We ran rev-vdW-DF2//r2SCAN+rVV10 on a neutral Te atom on Si's site in biaxially strained (−1.5%) clean Si(001)-(2×1) (2.29 nm² surface cell) (remark: r2SCAN+rVV10 missed its lab check; includes a rearrangement of the surface; may include the trapping of the dopant's carrier) and found that its segregation energy from the ninth atomic layer to the top atomic layer (negative if favourable) is -3.31 eV, its segregation energy from the ninth atomic layer to the third atomic layer (under a dimer row) (negative if favourable) is -0.73 eV and its segregation energy from the ninth atomic layer to the fourth atomic layer (under a dimer row) (negative if favourable) is -1.11 eV.